A Ga atom (bonded to 4 O; 3.39 Å from the defect) at an O vacancy holding one H (charge -1; as H on metal; the missing O was bonded to 1 In, 1 Ga and 2 Zn; nearest metals Ga at 1.2 Å, Ga at 1.7 Å, Ga at 2.8 Å, Zn at 3.0 Å and In at 3.3 Å) in a-InGaZnO₄ cooled at a rate of 3 × 10¹² K/s was studied in r2SCAN (remark: not checked against measurements; a learned potential made the glass; it may ionize in a larger cell; metals trap two of the electrons, and in HSE06 such forms are almost never as stable as charge +1; without the cell's charged background, about 0.2 eV higher per unit of positive charge; with the core hole its sign may differ), where its initial-state Ga 1s binding-energy shift (relative to its element's mean in the defect-free film) equals -0.26 eV and its initial-state Ga 1s binding-energy shift (relative to the same atom without the defect) equals 0.07 eV.